Simulation summary

At the MACE-MPA-0 (machine-learned potential) level, monoclinic Zr4CO3 (P2/m) (remark: doubtful: it relaxed to a cell whose proportions differ from the given one's by over 8%) shows a cell volume per atom of 12.8 A^3/atom.